Calculated properties

Formula & Symmetry & Method & Result \\
\hline
YAu$_{4}$Si$_{2}$ & Cmmm & r2SCAN & DOS at E$_{F}$ with SOC 0.28 per eV per atom \\
Ta$_{2}$VS$_{6}$ & C2/m & r2SCAN+rVV10 & DOS at E$_{F}$ with SOC 0.28 per eV per atom; atomisation energy per atom including spin-orbit effects 5.52 eV atom⁻¹ \\
PdPtCu$_{4}$ & F$\bar{4}$3m & r2SCAN & DOS at E$_{F}$ with SOC 0.32 per eV per atom \\
Hf$_{3}$FeSn & P2$_{1}$/m & r2SCAN & DOS at E$_{F}$ with SOC 0.72 per eV per atom \\
MnRhPt$_{3}$ & Cmcm & r2SCAN & DOS at E$_{F}$ with SOC 0.87 per eV per atom; atomisation energy per atom including spin-orbit effects 5.13 eV atom⁻¹ \\
CoTi3Te6 & R-3 & r2SCAN & DOS at E$_{F}$ with SOC 0.51 per eV per atom \\
Ti8Sn2Bi & C2/m & r2SCAN & DOS at E$_{F}$ with SOC 0.69 per eV per atom \\
La6Co13Tl & I4/mcm & r2SCAN & DOS at E$_{F}$ with SOC 0.69 per eV per atom \\